DFT results

Ti4Nb2CN5 (1 0 0) surface (space group C2/m), 4.5 Å slab by r2SCAN → mean NN distance 2.077 Å, slab thickness d between the centres of the outermost atoms 3.007 Å, shortest interatomic distance d_min 2.010 Å
SrMgSn (0 0 1) surface (space group Pnma), 8.7 Å slab by r2SCAN → mean NN distance 3.024 Å, slab thickness d between the centres of the outermost atoms 7.714 Å, shortest interatomic distance d_min 2.833 Å
UMn4P2 (space group P42/mnm), (100) surface, 3.5 Å film by PBEsol (remark: doubtful) → mean NN distance 2.302 Å, slab thickness d between the centres of the outermost atoms 2.630 Å, shortest interatomic distance d_min 2.111 Å
Ti2V2C3 (0 0 1) surface (space group C2/m), 14.8 Å slab by PBEsol → mean NN distance 2.002 Å, slab thickness d between the centres of the outermost atoms 13.14 Å, shortest interatomic distance d_min 1.899 Å
Mg2Ir3Zn3 (0 1 0) surface (space group Amm2), 11.8 Å slab by r2SCAN → mean NN distance 2.564 Å, slab thickness d between the centres of the outermost atoms 9.804 Å, shortest interatomic distance d_min 2.503 Å
SrAg4 (space group I4/mmm), (100) surface, 4.3 Å film by r2SCAN → mean NN distance 2.866 Å, slab thickness d between the centres of the outermost atoms 2.809 Å, shortest interatomic distance d_min 2.741 Å
IrAsTe (0 0 1) surface (space group P2_13), 6.2 Å slab by HSE06 → mean NN distance 2.464 Å, slab thickness d between the centres of the outermost atoms 4.622 Å, shortest interatomic distance d_min 2.398 Å
KVSe2 (11-20) surface (space group P6_3/mmc), 8.7 Å slab by r2SCAN → mean NN distance 2.604 Å, slab thickness d between the centres of the outermost atoms 8.748 Å, shortest interatomic distance d_min 2.312 Å
MgPtCuIn (1 1 0) surface (space group F-43m), 11.2 Å slab by r2SCAN → mean NN distance 2.673 Å, slab thickness d between the centres of the outermost atoms 9.650 Å, shortest interatomic distance d_min 2.592 Å
Nb4NiP (1 0 1) surface (space group P4/mcc), 3.8 Å slab by r2SCAN → mean NN distance 2.498 Å, slab thickness d between the centres of the outermost atoms 2.657 Å, shortest interatomic distance d_min 2.379 Å
ordered Rb0.5K0.5CdAs (11-20) surface (space group P-3m1), 6.8 Å slab by HSE06 → mean NN distance 2.826 Å, slab thickness d between the centres of the outermost atoms 4.969 Å, shortest interatomic distance d_min 2.497 Å
LaPdSi (11-20) surface (space group P6_3/mmc), 8.4 Å slab by r2SCAN → mean NN distance 2.646 Å, slab thickness d between the centres of the outermost atoms 6.417 Å, shortest interatomic distance d_min 2.412 Å